Calculated properties

C₃Mn₈N (space group C2/m, monoclinic) by DFT-r2SCAN -> mean atomic volume 10 Å3/atom
Ag2HgSnS4 (space group I-42m) by DFT-r2SCAN -> effective mass of electrons 0.07 m_0
Co₃W (space group I4/mmm, tetragonal) by EAM (force field) (remark: doubtful: it relaxed to a cell whose proportions differ from the given one's by over 8%) -> maximum zone-centre vibrational frequency of the computational cell 298.9 cm^-1
ZrIrCoAl (space group F-43m) by PET-OMat-S (machine-learned potential) -> G_VRH 60.55 GPa, VRH-averaged elastic modulus E 163.5 GPa, C11 233.9 GPa, C12 155.1 GPa, C44 80.77 GPa, Voigt-Reuss-Hill Poisson ratio ν_VRH 0.350
AlGa₂In₂Sb₅ (space group R3m, rhombohedral) by TM (remark: doubtful: the cell isn't fully relaxed) -> formation energy from the elements 0.0 eV per atom
AgScY₂ (space group P4mm, tetragonal) by DFT-HSE06 -> mean atomic volume 27 Å3/atom
NiP₂W (space group P6₃/mmc, hexagonal) by r2SCAN+rVV10 -> DOS near EF (about ±0.2 eV) 0.234 states/eV per atom
La₂MgO₆Si (space group I4/m, tetragonal), (001)-plane biaxial strain: +2.4% by DFT-r2SCAN -> E(ε) − E(0) 13.29 meV atom⁻¹, mean biaxial stress (tension positive) 7.652 GPa
GeO₃Sn (space group R3, rhombohedral) by DFT-HSE06 (remark: doubtful: it includes the strain energy of another functional's geometry) -> mixing enthalpy with respect to R3̄ Sn₂O₃ and R3̄ Ge₂O₃ 18.96 meV atom⁻¹
nickel monogermanide (space group P4/nmm, tetragonal), (110)-plane biaxial strain: -3% by DFT-r2SCAN -> lowest ω_opt(Γ) (< 0 if imaginary) 113.1 cm^-1
Ni₃S (space group Cmcm, orthorhombic), (001)-plane biaxial strain: +1.5% by DFT-r2SCAN -> lowest ω_opt(Γ) (< 0 if imaginary) 89.72 cm^-1
GaPt₂Sc (space group P4/mmm, tetragonal) by optB88-vdW -> formation energy from the elements -1.0 eV per atom
HfZrS4 (space group C2/m), -4.5% uniaxial strain along [010] by rev-vdW-DF2 -> calculated E_gap 0.3 eV
Cd₃Mg₂SSe₄ (space group Imm2, orthorhombic) by DFT-r2SCAN -> mean atomic volume 27 Å3/atom
Al₂As₄In₃Sb (space group R3m, rhombohedral) by optB88-vdW -> formation energy from the elements -0.3 eV per atom
C₂ClFLa₂P₄ (space group Pm, monoclinic) by PET-MAD-S 1.6 (machine-learned potential) (remark: without LO-TO splitting) -> ω_max(Γ) 1319 cm^-1